DFT results

* reaction Ir(cod)(Cp)* + O* → Ir(cod)* + cyclo[CH(O)CHCHCHCH]* on Ir(211) precovered with 7.7 O per nm², 1.82 nm² cell, cod: 1,5-cyclooctadiene: optB88-vdW//rev-vdW-DF2 (remark: the same calculation in rev-vdW-DF2 missed its lab check on clean surfaces' barriers; the path may rise further; the barrier may be too low, as DFT didn't follow the whole path; only an estimate, as no saddle converged) activation barrier from reactants adsorbed at infinite separation 1.38 eV
* the reaction cyclo[C(CHCHO)CHCHCHCH]* + O* → cyclo[C(CHCO)CHCHCHCH]* + OH* on Rh(100): RPBE//rev-vdW-DF2 activation barrier from reactants adsorbed at infinite separation 1.12 eV
* reaction Zr(CH3CH(CH2)CH3)Br3* + H* → ZrBr3* + CH3CH(CH3)CH3* on Al-terminated D023-ZrAl3(110): RPBE//rev-vdW-DF2 activation barrier from reactants adsorbed at infinite separation 0.55 eV
* reaction Mo(CH2CHCH2)Cp(CO)2* + H* → Mo(CH2CHCH2)(CO)2* + CpH* on Mo(321) precovered with 10.8 H per nm², 1.67 nm² cell: optB88-vdW//rev-vdW-DF2 (remark: the same calculation in rev-vdW-DF2 missed its lab check on clean surfaces' barriers; an adsorbate's ring lies on the surface, and has nearly left its metal; the barrier may be too high, as the path starts above the reactants' lowest state; a lower path, on which other bonds change too, may exist; the barrier may be too low, as DFT didn't follow the whole path; DFT didn't follow the whole path) activation barrier from reactants adsorbed at infinite separation 1.63 eV